r2SCAN+rVV10//rev-vdW-DF2 run on atomic P adsorbed on Si-terminated C54-TiSi2(111) (remark: the same calculation in rev-vdW-DF2 missed its lab check) finished: formation energy (against PH3(g) and H2(g)) = -0.77 eV
r²SCAN run on interstitial molecular O2 in amorphous Ga2O3, at a site beside a void where it rests at charge 0 as a triplet O2 molecule, with O bonded to no metal, and O bonded to no metal, Fermi level at the conduction band minimum, against O2 gas (remark: a learned potential made the glass; not checked against measurements, and a related check on crystals missed; without dispersion; one site in one model) finished: formation energy (charge 0) = 1.34 eV, formation energy (charge -1) = 0.52 eV, formation energy (charge -2) = -0.77 eV
rev-vdW-DF2 run on CF3C(O)2CHC(CF3)O adsorbed on Cu(111) (remark: this method missed its lab check) finished: formation energy (against H2O(g), CH4(g), HF(g) and H2(g)) = 9.95 eV
optB88-vdW//rev-vdW-DF2 run on CHCHC adsorbed on Rh(111) precovered with 2.0 CN per nm², 1.01 nm² cell (remark: the same calculation in rev-vdW-DF2 missed its lab check on clean surfaces) finished: formation energy (against CH4(g) and H2(g)) = 3.21 eV, change in adsorption energy from the clean surface (positive if weaker) = -0.02 eV